Computed values

| formula | space group | system | method | result | experiment |
|---|---|---|---|---|---|
| CoSbTe | Pmn21 | - | r2SCAN meta-GGA | density 8.16 g/cm³; cohesive energy (E<sub>coh</sub>) 3.36 eV/atom; electronic DOS g(E<sub>F</sub>) 0.225 per eV per atom | CoSbTe (marcasite type, Pnnm): density 8.11 g/cm³ (298 K, X-ray density) |
| Na5Li3Nb8O24 | R-3 | - | r2SCAN meta-GGA | formation energy -2.75 eV/atom | - |
| MgIn<sub>3</sub> | Pm-3m | - | r2SCAN meta-GGA | ρ(300 K) 8.6 μΩ-cm | - |
| Sr<sub>3</sub>ZnSi<sub>2</sub>O<sub>8</sub> | C2/c | - | r2SCAN meta-GGA | density 4.73 g/cm³; cohesive energy (E<sub>coh</sub>) 5.81 eV/atom | - |
| Lu<sub>2</sub>PdZn | Fm-3m | - | r2SCAN meta-GGA | net magnetic moment μ 0.00 μ_B/atom | - |
| ScBrCl<sub>4</sub> | C2/c | - | r2SCAN+rVV10 | shear modulus of elasticity 6.1 GPa; elastic modulus 15.6 GPa | - |
| AgZnAlO<sub>3</sub> | R3m | - | r2SCAN meta-GGA | density 6.08 g/cm³; ΔE vs. competing phases 60 meV per atom; cohesive energy (E<sub>coh</sub>) 4.68 eV/atom | - |
| Li2ZnMo2N4 | P-3m1 | temperature: 300 | Boltzmann equation in PET-MAD, on a structure that the potential relaxed and DFT didn't | fractional contribution of the wave-like channel to κ<sub>ph</sub> at T = 300 K from the BTE using a machine-learning potential (MLP) 1 %; four-phonon scattering fraction for heat-carrying phonons at 300 K (BTE, MLIP) 6 %; Λ at κ<sub>cum</sub>/κ<sub>L</sub> = 0.5 (MLP-based phonon BTE, 300 K) 32.7 nm; 300 K lattice thermal conductivity (LTC) along a from the Peierls–Boltzmann equation using a machine-learned potential 37.01 W/m·K; lattice contribution to the thermal conductivity along b at 300 K (Boltzmann transport, ML interatomic potential) 37.01 W/m·K; lattice thermal conductivity κ<sub>L</sub> in the c direction at 300 K from the phonon BTE with a machine learning interatomic potential 3.01 W/m·K | - |